First-principles data

Formula; Space group; Case; Theory; Remark; Energy of substitution [eV]
Sn2Si3Ge5; I-4m2; Sb substituting for Si (site 2 of 2), 1 in 9; LDA; doubtful: it includes the strain energy of another functional's geometry; 0.71
MgZn2O3; P3m1; H substituting for O (next to 3 Mg and 1 Zn), 1 in 12; SevenNet-l3i5 (machine-learned potential); -; 4.85
TiSnS4; P3m1; Sb substituting for Sn, 1 in 4; PBE+D3(BJ); doubtful; 1.02
Co₃NiSi₈; Pmmm; Cu_Co center (site 1 of 2), 1 in 6; PBEsol; -; 1.57